{"formula": "cesium triiodide", "sg": "Pnma, orthorhombic", "xc": "r²SCAN+rVV10", "electron mass (along a) [m_e]": 2.0, "electron mass (along c) [m_e]": 2.6, "electron mass (along b) [m_e]": 7.4}
{"formula": "intermetallic Mg2Pd8Al", "sg": "C2/m, monoclinic", "xc": "r²SCAN", "field gradient Vzz (Mg) [×10²¹ V/m²]": -0.42, "field gradient's asymmetry (Mg)": 0.18, "quadrupole coupling size (Mg) [MHz]": 2.00, "highest NQR line (Mg) [MHz]": 0.596, "field gradient Vzz (Al) [×10²¹ V/m²]": -0.95, "field gradient's asymmetry (Al)": 0.94}